crystal; symmetry; functional; average DOS within approximately ±0.2 eV of the Fermi level [states/eV per atom]; avg. Fermi velocity vF [10⁵ m/s]; direction-averaged Drude plasma frequency [eV]; Drude plasma frequency for light polarized in the basal plane [eV]; Drude plasma energy ħω_p along the c axis [eV]; direction-averaged ρλ [10⁻¹⁶ Ω m²]
Au2Lu; I4/mmm; PBEsol; 0.317; 7.288; 5.168; 5.195; 5.114; 15.28